Computed values

compound; symmetry; experiment; method; remark; result
pyrite-type NiSe2; -; -; r2SCAN+rVV10; -; "largest atomic moment 1.19 μB; magnetisation 0.00 T; size of the spin polarisation at Fermi level 0.0 %"
Cr2Li3O5; C2/m, No. 12; -; r2SCAN+U; -; "largest atomic moment 2.28 μB; magnetisation 0.00 T; lead of parallel spins over the best other order -2 meV per magnetic atom"
RhCo2Fe3Si2; P-4m2, No. 115; -; r²SCAN; -; "largest atomic moment 3.02 μB; magnetisation 1.39 T; size of the spin polarisation at Fermi level 98 %; lead of parallel spins over the best other order 249 meV per magnetic atom"
TcNaCl6; R-3, No. 148; -; r2SCAN+rVV10; -; "largest atomic moment 1.52 μB; magnetisation 0.12 T; size of the spin polarisation at Fermi level 100 %; lead of parallel spins over the best other order 26 meV per magnetic atom"
Eu3CaN2H2; Cm, No. 8; -; r²SCAN; -; "largest atomic moment 6.60 μB; magnetisation 1.80 T; size of the spin polarisation at Fermi level 100 %; lead of parallel spins over the best other order 23 meV per magnetic atom"
Hg7MnO2; C2/m, No. 12; -; r²SCAN; -; "largest atomic moment 2.97 μB; magnetisation 0.00 T; size of the spin polarisation at Fermi level 0.0 %; lead of parallel spins over the best other order -12 meV per magnetic atom"
SnMn4As3; Pmmn, No. 59; -; r²SCAN; -; "largest atomic moment 3.76 μB; magnetisation 1.15 T; size of the spin polarisation at Fermi level 19 %; lead of parallel spins over the best other order 21 meV per magnetic atom"
Heusler InFeCo2; Fm-3m, No. 225; -; GGA-PBE; -; "largest atomic moment 2.86 μB; magnetisation 1.12 T; size of the spin polarisation at Fermi level 19 %; lead of parallel spins over the best other order 129 meV per magnetic atom"
MnReO4; C2/m; -; r2SCAN+U; -; "largest atomic moment 4.00 μB; magnetisation 0.00 T; lead of parallel spins over the best other order -79 meV per magnetic atom"
Mn2CoO4; I41/amd, No. 141; Mn2CoO4 (spinel): saturation moment per atom 0.014 μB (4 K); r²SCAN; -; "largest atomic moment 3.28 μB; magnetisation 0.78 T; size of the spin polarisation at Fermi level 100 %; lead of parallel spins over the best other order -111 meV per magnetic atom"
MnUSi3; I4mm, No. 107; -; r²SCAN; the magnetic order is undecided; "largest atomic moment 2.11 μB; magnetisation 0.18 T; size of the spin polarisation at Fermi level 54 %"
Ta5NiGa3; P63/mcm; -; r2SCAN+rVV10; -; "largest atomic moment 0.29 μB; magnetisation 0.00 T; size of the spin polarisation at Fermi level 0.0 %; lead of parallel spins over the best other order -3 meV per magnetic atom"